| Formula | Symmetry | Method | Energy of formation [eV/atom] |
|---|---|---|---|
| AuMgF5 | P-1 | r2SCAN | -2.31 |